{"formula": "LaScAl2O6", "sg": "P-3m1", "xc": "revPBE", "calculated Eg^dir [eV]": 3.985}
{"formula": "HfO5W", "sg": "Pmma", "case": "at 5 GPa", "xc": "PBEsol", "remark": "doubtful: the gap is so narrow that the bands may be crossed or inverted", "calculated Eg^dir [eV]": 0.117}
{"formula": "rocksalt silicon carbide", "sg": "Fm-3m", "measured": "SiC (cubic, F-43m): smallest direct gap 6.0 eV (300 K)", "xc": "GFN1-xTB (tight binding)", "calculated Eg^dir [eV]": 6.025}
{"formula": "diamond cubic Si", "sg": "Fd-3m", "measured": "smallest direct gap 3.4 eV (diamond, approximate)", "xc": "LDA", "calculated Eg^dir [eV]": 2.518}